DFT results

## a-Si3N4 surface model with 4.3 NH2 sites and 4.3 NH sites per nm², etch step (*N)3SiF + HF(g) → (*N)2SiF2 + *NH (HF breaking the Si-N back bond), at the silicon atom that originally has one 1.61 Å Si-F bond and 1.74, 1.74 and 1.75 Å Si-N bonds, losing the 1.75 Å bond, 1.16 nm² per cell
transition-state theory on RPBE//r²SCAN+rVV10 results
remark: r2SCAN+rVV10 missed its lab check on barriers; its edge-sharing tetrahedra may be unusually reactive; one patch of a glass that a learned potential made; one site of one small amorphous model; the surface is metastable, as it has a lower form
log10 of the forward rate per vacant site (s⁻¹) from the gas at a reactant partial pressure of 1 Torr and 250 °C: -13.1
log10 of the forward rate per vacant site (s⁻¹) from the gas at a reactant partial pressure of 1 Torr and 600 °C: -6.9
log₁₀[k(25 °C)/s⁻¹] for reaction from the adsorbed complex: -18.9
log₁₀[k(250 °C)/s⁻¹] for reaction from the adsorbed complex: -5.6

## Gd-doped tetragonal (P42/nmc) ZrO2 with Gd on 6.25% of cation sites and compensating vacancies on 1.56% of O sites, epitaxial constraint: polar phase (001), biaxial strain 0%, orientation of lowest energy for this phase, 1 SQS, Zr30Gd2O63
PBEsol results
remark: not checked against measurements
mean high-frequency relative permittivity: 5.48

## a-InZnO (In:Zn = 1:2), Zn atom (bonded to 4 O; 2.77 Å from the defect) at interstitial H (charge +1; as a hydroxyl; nearest metals Zn at 2.4 Å, Zn at 2.6 Å, Zn at 2.6 Å, In at 2.7 Å and Zn at 2.8 Å)
HSE06 on r²SCAN geometries results
remark: such values missed their lab check; a learned potential made the glass
QCC C_Q for Zn-67: 29.3 MHz

## Si nitride Si-N bond cleavage by HF + H3O⁺ (Si(NHSiH3)(NH2)2-NH2 cluster, water as solvent), associative mechanism, 3 additional explicit waters, preformed etchant complex at 1 mol/L
ωB97M-V/SMD//B3LYP-D4 results
remark: this method missed its lab check
Gibbs free energy of TS4 (Si–F bond formation) relative to the separated reactants at 25 °C: -74.1 kJ mol⁻¹
ΔG_IM4 relative to the sum of the isolated reactants (adduct, T = 25 °C): -161.4 kJ mol⁻¹
Gibbs energy change from the separated reactants to the fifth transition state (Si–N bond rupture) at 25 °C: -130.3 kJ mol⁻¹
Gibbs energy ΔG of the post-reactive complex relative to the reactants at infinite separation (25 °C): -158.7 kJ mol⁻¹

## Ta2N (P-31m, No. 162), F bound to the N vacancy, minimum-energy N position, F coordination: 4 Ta + 2 N
r²SCAN results
remark: not checked against measurements; includes the vacancy's move to another kind of site
Eb of interstitial F to the vacancy (no ZPE, Eb > 0 for attraction): 0.90 eV
E_bind(F_i–vacancy) incl. ZPE (attraction positive): 0.90 eV

## amorphous InGaZnO4 with a low mass density of 4.75 g cm⁻³, O atom (neighbours Ga at 1.84 Å (which has 4 O), Zn at 1.88 Å (3 O), Ga at 1.98 Å (3 O); 3.1 Å from the defect) at an O vacancy (charge 0; the missing O was bonded to 1 Ga and 2 Zn; nearest metals Ga at 1.5 Å, Zn at 1.7 Å, Zn at 2.8 Å, In at 3.1 Å and Ga at 3.6 Å)
r²SCAN results
remark: not checked against measurements; a learned potential made the glass; with the core hole its sign may differ
initial-state O 1s core-level binding energy shift relative to the O average in the defect-free film: 0.67 eV
initial-state O 1s core-level shift (CLS) from the same atom's binding energy in the pristine structure: -0.58 eV

## H-covered Si(001)-2×1, with one C atom just under the site, reaction SiH4(g) + H* → SiH3* + H2(g) (exchange with a surface group; the molecule's Si atom gives one of its own H atoms to the leaving group, and takes the surface's) at a surface Si atom, 2.36 nm² cell
ωB97M-V//r²SCAN+rVV10 with a CCSD(T) cluster correction results
remark: not checked against measurements
barrier height referenced to the adsorbed state: 2.59 eV
transition-state energy relative to the separated reactants: 2.32 eV
backward barrier from the adsorbed products: 2.48 eV
Ea,overall incl. desorption (largest energy increase from any state to a later one): 2.59 eV

## gaseous AlCl2(NMe3), name: dichloro(trimethylamine)aluminium
binary-encounter-Bethe (BEB) theory on Hartree-Fock orbitals with an ωB97M-V threshold results
remark: not checked against measurements
total ionization cross section at an incident electron energy of 8 eV: 0.306 Å²
total ionization cross section at an incident electron energy of 10 eV: 0.802 Å²
total ionization cross section at an incident electron energy of 12 eV: 1.27 Å²
total ionization cross section at an incident electron energy of 15 eV: 3.22 Å²
total ionization cross section at an incident electron energy of 20 eV: 7.41 Å²
total ionization cross section at an incident electron energy of 30 eV: 13.5 Å²

## Cu (465) surface (Fm-3m, No. 225), non-reconstructed, misoriented from the (111) plane
r²SCAN+rVV10 on rescaled PBEsol geometries results
remark: not checked against measurements
surface energy σ: 1.98 J m-2
measured: Cu (Fm-3m): mean surface energy = 1.67 J/m² (solid-vapour, used for boundary data at 1065 C)

## (2×2)-O_fcc/Ir(111) at θ_O = 0.25, surface Ir atom (bonded to 9 Ir, and to Cl of the adsorbate; 1.2 Å below the adsorbate-free surface's top heavy atom; one of 3 alike) beside reacted TaCl5 (split into Cl4Ta (on Ir and O) and Cl (on Ir)), areal coverage of 0.98 per square nanometer
PBEsol ΔSCF on r²SCAN+rVV10 geometries results
remark: its lab check passed, but had no case like this; other products may be lower
iridium 4f7/2 electron binding energy below the Fermi level after calibration against a single experimental peak: 60.54 eV
binding energy offset of the iridium 4f7/2 photoemission peak from the substrate's own peak: -0.27 eV

## reaction CH3OH* → CH3* + OH* on Rh(111) precovered with 1.9 acac per nm², 1.57 nm² cell, acac: acetylacetonate
optB88-vdW//rev-vdW-DF2 results
remark: not checked against measurements
reaction energy relative to isolated adsorbed species, without coadsorbate interactions: -0.02 eV

## reaction Cu(iPr-amd)* → Cu(CH3CH(CH2)NC(CH3)NCH(CH3)CH3)* + H* on Al-terminated θ-CuAl2(001), iPr-amd: N,N'-diisopropylacetamidinate
rev-vdW-DF2 results
breaking C-H bond distance at the TS: 1.51 angstrom
modulus of the imaginary harmonic frequency of the transition structure on a rigid slab: 1294 cm-1
net adsorbate charge at the transition state from Bader analysis: -2.17 e
ZPE(TS) − ZPE(reactant state): -0.19 eV